First-principles data

Compound; Space group; Case; Theory; Remark; E_f [eV atom⁻¹]
Mg6S5Se; R3m, no. 160; -; PET-OMAD-S (machine-learned potential); -; -1.38
MoPdSi; Pnma; -; AM05; doubtful: it includes the strain energy of another functional's geometry; -0.47
NbInF3; Pm-3m, no. 221; -; HSE06 hybrid DFT; -; -1.59
TaRh3; I4/mmm, no. 139; -; MACE-MPA-0 (machine-learned potential); -; -0.54
La3Cu2Ga2; C2/m, no. 12; -; r2SCAN meta-GGA; -; -0.44
Ni6CuAgAl4; I4/mmm, no. 139; -; r2SCAN meta-GGA; -; -0.40
BaAu2Si; P63/mmc, no. 194; -; TM; doubtful: it includes the strain energy of another functional's geometry; -0.38
C54H58Si2; P-1, no. 2; -; r2SCAN+D3(BJ); doubtful: it includes the strain energy of another functional's geometry; -0.09
SrCaCo4As4; I422, no. 97; -; HSE06 hybrid DFT; doubtful: it includes the strain energy of another functional's geometry; -0.12
In4Al3Sb2As5; R3m, no. 160; -; MS1; doubtful: it includes the strain energy of another functional's geometry; -0.29
Sr4ZnO5; I4/m, no. 87; -; MACE-MPA-0 (machine-learned potential); -; -2.48
Sr3Au2Sn3Pb; P1, no. 1; P1 chemical order, 50% hetero-pairs; DFT (PBEsol); -; -0.64
Hf4MoGa; P4/mcc, no. 124; -; r2SCAN+rVV10; doubtful: it includes the strain energy of another functional's geometry; -0.17
Ni5RuAl6; Cmmm; -; r2SCAN meta-GGA; -; -0.69
CaSnS2; P4/mmm, no. 123; -; DFT-LDA; doubtful: it includes the strain energy of another functional's geometry; -1.44
TiVMn2S8; P1, no. 1; -; r2SCAN+rVV10; -; -1.11